DFT results

When Mg2RhIrO8 in Cmmm is calculated with DFT-r2SCAN, the reflectance (λ = 450 nm) is 28 %, the reflectance (λ = 550 nm) is 41 %, the reflectance (λ = 633 nm) is 46 % and the reflectance (λ = 650 nm) is 45 %.